{"formula": "Ta3V2", "sg": "I4/mmm", "xc": "DFT (LDA)", "density of states within about 0.2 eV of the Fermi level [states/eV per atom]": 1.541}
{"formula": "CaLa2Zn3", "sg": "P4/mmm", "xc": "DFT (LDA)", "density of states within about 0.2 eV of the Fermi level [states/eV per atom]": 0.767}
{"formula": "Ta2AuAl", "sg": "P4/mmm", "xc": "rSCAN", "density of states within about 0.2 eV of the Fermi level [states/eV per atom]": 0.510, "mean Fermi velocity [10⁵ m/s]": 4.201}
{"formula": "TiAu2Al", "sg": "Fm-3m", "case": "on the lattice of TiAu2In", "xc": "DFT (PBEsol)", "remark": "doubtful: the average over energy may be far from the value at the Fermi level itself, and can even change the other way", "density of states within about 0.2 eV of the Fermi level [states/eV per atom]": 0.626}